## AlN (aluminum nitride), Y-on-Al substitution complexed with a Ca-on-Al substitution (Y_Al–Ca_Al), charge +1, spin 1, about Cs symmetry, nucleus: N with 4 Al at 1.85 to 1.90 Å, 2.79 Å from the atom with the most spin, mean of 2 alike
DD-PBE0 on HSE06 geometries results
remark: the sign means little, as η is near 1
e²Qq/h (¹⁴N): 0.14 MHz